- ordered Cd0.25Mg0.75O (P3m1, No. 156): SevenNet-l3i5 (machine-learned potential) mean atomic volume 13.4 Å³/atom